Simulation summary

Calculations on gaseous SnH3Ph (name: trihydrido(phenyl)tin) with CCSD(T)//ωB97X-D3(BJ) (remark: not checked against measurements; the ion is at best metastable) yield an adiabatic electron affinity of -0.30 eV and a vertical detachment energy of the anion of 1.15 eV.
With r²SCAN-D4//ωB97X-D3(BJ), we obtain for gaseous SeH(SiMe3) (name: hydrido(trimethylsilyl)selenium) (remark: not checked against measurements; the ion is at best metastable) an EA (adiabatic, anion made up of loosely associated fragments) of -0.36 eV and a negative-ion vertical detachment energy (ion made up of loosely held fragments) of 1.76 eV.
Calculations on gaseous Ni(NH2) (name: amidonickel) with PBE0-D3(BJ)//ωB97X-D3(BJ) (remark: not checked against measurements; a ground state's spin is unsure) yield an adiabatic electron affinity of 0.79 eV and a vertical detachment energy of the anion of 0.86 eV.
With CCSD(T)//ωB97X-D3(BJ), we obtain for gaseous In(acac) (name: (acetylacetonato)indium) (remark: not checked against measurements; the ion is at best metastable) an adiabatic electron affinity of 0.07 eV and a vertical detachment energy of the anion of 0.37 eV.
Calculations on gaseous BMe2(OAc) (name: (acetato)dimethylborane) with ωB97M-V//ωB97X-D3(BJ) (remark: not checked against measurements; the ion is at best metastable; a dipole-bound anion wouldn't show in this basis) yield an adiabatic electron affinity of -0.37 eV.
With B2GP-PLYP-D3(BJ)//ωB97X-D3(BJ), we obtain for gaseous Zn(NHtBu)2 (name: bis(tert-butylamido)zinc) (remark: not checked against measurements; the ion is at best metastable) an adiabatic electron affinity of -0.20 eV and a vertical detachment energy of the anion of 0.80 eV.
With PBE0-D3(BJ)//ωB97X-D3(BJ), we obtain for gaseous CH2FO (name: fluoromethoxy radical) (remark: this method's mean absolute error is over its lab check's limit) an adiabatic electron affinity of 2.30 eV.
Calculations on gaseous SeO (name: selenium monoxide) with r²SCAN-D4//ωB97X-D3(BJ) (remark: this method's mean absolute error is over its lab check's limit) yield an adiabatic electron affinity of 1.34 eV.